Calculated properties

At the r2SCAN level, zirconium manganese silicide (ZrMn4Si2) (space group P42/mnm) shows an enthalpy of formation of -0.45 eV atom⁻¹. At the r²SCAN+U level, copper nickel platinum oxide (CuNi2PtO5) (space group Cmcm) shows an enthalpy of formation of -0.80 eV atom⁻¹.